Simulation summary

SrPdCl₆ (space group R3̄, no. 148) by GLLB-SC -> electron band mass 2.73 m_e
SrZnSbH (space group P3m1, no. 156) by HSE06 hybrid DFT -> electron band mass 0.23 m_e
MgAs2 (space group Pna21) by DFT-LDA -> electron band mass 0.47 m_e
Rb₂SnH₆ (space group Fm3̄m, no. 225) by AM05 -> electron band mass 0.42 m_e
Al₃GaN₃P (space group Cm, no. 8) by r2SCAN meta-GGA -> electron band mass 0.28 m_e
Ba₃BrCl₅ (space group Amm2, no. 38) by optB88-vdW -> electron band mass 0.57 m_e
BaSrLaTaO6 (space group Cm) by WC -> electron band mass 0.87 m_e
RhAl₃S₆ (space group R3̄, no. 148) by r2SCAN meta-GGA -> electron band mass 0.70 m_e
Be4CdS5 (space group I-4m2) by MN15-L -> electron band mass 0.40 m_e
CaMg₃Ta₂N₆ (space group P1, no. 1) by optB86b-vdW -> electron band mass 1.24 m_e
MnCd₃Te₄ (space group P4̄3m, no. 215) by DFT (PBEsol) (remark: not the ground state) -> electron band mass 0.05 m_e
SrYAgTe₃ (space group Cmcm, no. 63) by DFT-LDA -> electron band mass 0.64 m_e
Na2SeS (space group P63mc) by DFT-LDA -> electron band mass 0.31 m_e
Mg₂HgZn₂Se₅ (space group I4̄m2, no. 119) by r2SCAN+D4+SOC -> electron band mass 0.15 m_e
Li₂ZnGeS₂Se₂ (space group C2, no. 5) by DFT (PBEsol) (remark: doubtful) -> electron band mass 0.22 m_e
SnSiO₄ (space group Pnc2, no. 30) by DFT-LDA -> electron band mass 0.28 m_e
Cs₄K₂Rb₂Se₃S (space group Fmm2, no. 42) by DFT (PBEsol) -> electron band mass 0.33 m_e
Y₃Sc₂InN₆ (space group P2/m, no. 10) by r2SCAN meta-GGA -> electron band mass 0.31 m_e
ZnAlSbTe (space group R3m, no. 160) by DFT-LDA -> electron band mass 0.11 m_e
Na₂Li₂HfO₄ (space group C2/m, no. 12) by DFT (PBEsol) -> electron band mass 0.55 m_e
RbAuF6 (space group R-3m) by DFT (PBEsol) (remark: doubtful) -> electron band mass 3.24 m_e
Sr2ScSbO6 (space group R-3) by N12 -> electron band mass 0.64 m_e
SrCaPCl (space group P3m1, no. 156) by r2SCAN meta-GGA -> electron band mass 0.72 m_e
SrAl₂Te₄ (space group P4/nbm, no. 125) by DFT-LDA -> electron band mass 0.26 m_e